Simulation summary

ordered Sn₀.₅Si₀.₅O₂ (space group P2); rigid-ion Morse (force field); lowest optical phonon at the zone centre (negative if imaginary) 48.02 cm⁻¹
BAl3P2As2 (space group P3m1); PET-OMAD-S (machine-learned potential); lowest optical phonon at the zone centre (negative if imaginary) 65.47 cm⁻¹
wurtzite aluminium antimonide; LDA; lowest optical phonon at the zone centre (negative if imaginary) 48.25 cm⁻¹
GeSiO4 (space group Cmmm), +0.75% biaxial strain in the (001) plane; rigid-ion Morse (force field); lowest optical phonon at the zone centre (negative if imaginary) 198.7 cm⁻¹
Li6CSe (space group P-6m2); PBE; lowest optical phonon at the zone centre (negative if imaginary) -66.41 cm⁻¹
CrSi₂ (chromium disilicide) (space group P6₄22); PBEsol; lowest optical phonon at the zone centre (negative if imaginary) 205.3 cm⁻¹
Ru₂TaTi (space group P4/mmm), at a pressure of 2 GPa; PBEsol; lowest optical phonon at the zone centre (negative if imaginary) 132.8 cm⁻¹
ReTe₂ (rhenium ditelluride), isolated sheet, in the unit cell of WTe₂; PBEsol; lowest optical phonon at the zone centre (negative if imaginary) 119.7 cm⁻¹
MoTiS₄ (space group P6̄m2); GFN1-xTB (tight binding) (remark: doubtful: it relaxed to a cell whose proportions differ from the given one's by over 8%); lowest optical phonon at the zone centre (negative if imaginary) 17.55 cm⁻¹
LiSbSe2 (space group R-3m); PBE; lowest optical phonon at the zone centre (negative if imaginary) 36.88 cm⁻¹
CoN₂ (cobalt dinitride) (space group P3̄m1), in the unit cell of CoO₂; vdW-DF-cx; lowest optical phonon at the zone centre (negative if imaginary) -318.3 cm⁻¹
fluorite-type cobalt disilicide (space group Fm3̄m), at a pressure of 6 GPa; GFN1-xTB (tight binding); lowest optical phonon at the zone centre (negative if imaginary) 340.5 cm⁻¹
ordered Ta₀.₅Nb₀.₅P (space group P6̄m2); r2SCAN; lowest optical phonon at the zone centre (negative if imaginary) 186.5 cm⁻¹
AlIn₂N₃ (space group Imm2), uniaxial ε_[001] = -3.6%, ε⊥ = 0; SevenNet-l3i5+D3(BJ) (machine-learned potential); lowest optical phonon at the zone centre (negative if imaginary) 109.4 cm⁻¹
CsAu3Se2 (space group P-3m1); RPBE; lowest optical phonon at the zone centre (negative if imaginary) 20.12 cm⁻¹
ordered Cd₀.₅Zn₀.₅Al₂O₄ (space group F4̄3m); PBEsol; lowest optical phonon at the zone centre (negative if imaginary) 155.5 cm⁻¹; mean electronic relative permittivity 3.600; long-wavelength refractive index (mean over directions) 1.897; birefringence (extraordinary less ordinary index) 0.000
Nb₂CN (space group R3̄m); PET-MAD-S 1.6 (machine-learned potential); lowest optical phonon at the zone centre (negative if imaginary) 158.8 cm⁻¹
ordered Mg₀.₅Cd₀.₅S (space group P3m1); PBE; lowest optical phonon at the zone centre (negative if imaginary) 64.77 cm⁻¹; mean electronic relative permittivity 4.896; long-wavelength refractive index (mean over directions) 2.213
rock-salt barium monosulfide (space group Fm3̄m), ε_[001] = -1%, uniaxial; PBE; lowest optical phonon at the zone centre (negative if imaginary) 134.3 cm⁻¹; mean electronic relative permittivity 4.824 [observed: unstrained BaS (rock-salt, Fm-3m): electronic permittivity 4.5]
ordered Ga₀.₅Al₀.₅As (space group P3m1); PET-OMAD-S (machine-learned potential); lowest optical phonon at the zone centre (negative if imaginary) 56.34 cm⁻¹
2H-silver indium oxide, biaxial ε∥ = -2%, (0001) plane; PBE; lowest optical phonon at the zone centre (negative if imaginary) 27.25 cm⁻¹
ordered ZnSe₀.₅Te₀.₅ (space group P3m1); PBEsol+D3; lowest optical phonon at the zone centre (negative if imaginary) 39.72 cm⁻¹
pyrochlore indium pyrosilicate, at a pressure of 6 GPa; PBEsol; lowest optical phonon at the zone centre (negative if imaginary) 60.77 cm⁻¹; mean electronic relative permittivity 4.152; long-wavelength refractive index (mean over directions) 2.038; birefringence (extraordinary less ordinary index) 0.000
PbGe₂Se₃ (space group P3̄m1); PET-MAD-S 1.6 (machine-learned potential); lowest optical phonon at the zone centre (negative if imaginary) -81.27 cm⁻¹